Simulation summary

HSE06 gives LiBiMgF6 (space group P-31c) a calculated band gap Eg of 6.65 eV. GW (G₀W₀@r²SCAN) gives Bi2OSe2 (space group P4/nmm) a calculated band gap Eg of 1.22 eV. HSE06 predicts that Ba2NdIrO6 (space group Fm-3m) (remark: 4f levels left out) has a calculated band gap Eg of 0.82 eV. HSE06 predicts that KTeS3 (space group P-1) has a calculated band gap Eg of 2.11 eV.